Computed values

formula & symmetry & functional & a-axis lattice constant [Å] & unit-cell edge length c [Å] & mass density [g/cm3] & average nearest-neighbor distance ⟨d$_{NN}$⟩ [Å] \\
\hline
PbRuPAs & P3m1 & GGA-PBEsol & 3.588 & 8.237 & 7.489 & 2.416 \\